* H_i near the pseudomorphic Si0.5Ge0.5/Si(001) interface, 4.2 Å into the Si0.5Ge0.5 from interface 1, bonded to 2 Si at charge +1, bonded to 1 Si at charge -1: TASK (remark: one site in one model; a metastable level in HSE06; the same calculation in HSE06 missed its lab check) +1/0 CTL relative to the Si0.5Ge0.5 VBM 0.30 eV
* Si₂Ge-back-bonded Ge dangling bond near the interface of SiO2 with strain-free Si0.5Ge0.5(001), 0.9 Å into the Si0.5Ge0.5 from interface 1: HISS (remark: one site in one model; the same calculation in HSE06 failed its lab check on Si and SiC) 0/-1 CTL relative to the Si0.5Ge0.5 VBM 0.60 eV